DFT results

## trigonal PbSi7C8 [P3m1]
r2SCAN results
remark: doubtful: it includes the strain energy of another functional's geometry
enthalpy of formation: -0.01 eV per atom